{"formula": "LaRu2GeSi", "sg": "I4mm", "xc": "DFT (PBEsol)", "atomic volume [A^3/atom]": 17.8}